Computed values

crystal, symmetry, method, compression modulus [GPa]
orthorhombic Al₃Pt₄Pr₂, Cmce, r²SCAN, 131
triclinic Ti₃FeBaNa₂KSi₄O₁₈, P1, r2SCAN+U, 91